Calculated properties

## Ti₃Nb₂Al₂C₃ [R3m, rhombohedral], point defect Vac_C⁰ (site 3 of 3), 40-atom host supercell, chemical potentials taken from the elemental phases
r2SCAN+D3(BJ) results
ΔE_f: 3.39 eV

## V₃Mo₂Ru (110) [P4/mmm, tetragonal], 8.5 Å thick film
r2SCAN+SOC results
workfunction: 4.65 eV

## LaRu₂GeSi (100) [I4mm, tetragonal], 8.5 Å thick film
DFT-PBEsol results
workfunction: 4.25 eV

## ordered In₀.₅Al₀.₅S [C2, monoclinic]
PET-OMat-S (machine-learned potential) results
remark: doubtful: it relaxed to a cell whose proportions differ from the given one's by over 8%
ΔH_f: -0.80 eV atom⁻¹

## BiAt [C2/m, monoclinic], point defect Pb_Bi (5-fold site), 1 of 12 replaced
r2SCAN+rVV10 results
remark: doubtful: the moment doesn't fit the electron count, so bands are partly filled on this k-mesh
total spin moment m_s of the cell: 0.783 μ_B
maximum atom-resolved spin moment: 0.215 μ_B

## Mg₂CdZn₂Te₅ [I-4m2, tetragonal], point defect Bi_Mg, 1 of 6 replaced
r2SCAN+D3(BJ)-ATM results
remark: doubtful: the cells may differ in a second way, such as a distortion that only some of them made, so their differences needn't come from the stated change
calculated maximum gap around the Fermi energy: 0.853 eV
calculated gap between the highest occupied and lowest unoccupied levels: 0.379 eV

## Sr4CaO5 [I4/m]
DFT-PBEsol results
V/N: 16.2 Å³/atom

## HfGe₂Si₃N₈ [C2/m, monoclinic], point defect Vac_N⁰ (next to 2 Ge and 2 Si), 56-atom host supercell, chemical potentials taken from the elemental phases
optB88-vdW results
remark: doubtful: it includes the strain energy of another functional's geometry
ΔE_f: 3.68 eV